Computed values

[r²SCAN on HSE06 geometries] rutile SnO2 in P42/mnm, Zn on Sn's site next to Zn on Sn's site, charge -3, spin 1/2, about Cs symmetry, nucleus: Sn with 6 O at 2.05 to 2.07 Å, 4.81 Å from the atom with the most spin, mean of 2 alike: net spin on the atom (in its Voronoi cell) = 0.000 electrons
[DD-PBE0 on HSE06 geometries] hafnium oxide (HfO2) in Pca21, scandium-hydrogen pair (Sc_Hf–H_i), charge -1, spin 1/2, about C1 symmetry, nucleus: Hf with 7 O at 2.05 to 2.22 Å, 4.68 Å from the atom with the most spin (remark: this charge is never the stable one; the electron may be partly the host's own): net spin on the atom (in its Voronoi cell) = 0.015 electrons
[DD-PBE0 on HSE06 geometries] zinc-blende GeSi in F-43m, boron-fluorine pair (B_Si–F_i), an ordered alloy, charge -1, spin 1/2, about C3v symmetry, nucleus: Si with 4 Ge at 2.40 to 2.41 Å, 3.83 Å from the atom with the most spin, mean of 3 alike (remark: this charge is never the stable one; probably depends on the cell's size): net spin on the atom (in its Voronoi cell) = 0.007 electrons
[r²SCAN on HSE06 geometries] hafnon (hafnium silicate), lanthanum-hydrogen pair (La_Hf–H_i), charge +1, spin 1/2, about C1 symmetry, nucleus: Hf with 8 O at 2.03 to 2.30 Å, 2.08 Å from the atom with the most spin (remark: the defect's images may have set the spin's place): net spin on the atom (in its Voronoi cell) = -0.011 electrons
[HSE] monoclinic zirconia, fluorine-strontium pair (F_O–Sr_Zr), charge 0, spin 1/2, on the O site with 3 Zr at a mean 2.09 Å, about C1 symmetry, nucleus: F with 2 Zr at 2.09 to 2.23 Å and 1 Sr at 2.30 Å, part of the defect, 3.1 Å from the atom with the most spin (remark: this charge is never the stable one): net spin on the atom (in its Voronoi cell) = 0.000 electrons
[DD-PBE0 on HSE06 geometries] silicon (Si), gold-tin pair (Au_Si–Sn_Si), charge 0, spin 1/2, about Cs symmetry, nucleus: Si with 3 Si at 2.32 to 2.36 Å and 1 Au at 2.36 Å, 4.13 Å from the atom with the most spin: net spin on the atom (in its Voronoi cell) = 0.004 electrons
[HSE] disilicon dinitride oxide (Si2N2O) in Cmc21, bismuth at the silicon position (Bi_Si), charge 0, spin 1/2, about C1 symmetry, nucleus: Si with 1 O at 1.63 Å and 3 N at 1.72 to 1.73 Å, 1.63 Å from the atom with the most spin: net spin on the atom (in its Voronoi cell) = -0.004 electrons, net s spin on the atom (in its PAW sphere) = -0.002 electrons, net p spin on the atom (in its PAW sphere) = -0.002 electrons, net d spin on the atom (in its PAW sphere) = 0.001 electrons
[PBEsol on HSE06 geometries] gallium arsenide (GaAs), oxygen-silicon pair (O_As–Si_As), charge -1, spin 1/2, about C1 symmetry, nucleus: Ga with 3 As at 2.46 to 2.47 Å, with the most spin (remark: this charge is never the stable one): net spin on the atom (in its Voronoi cell) = 0.303 electrons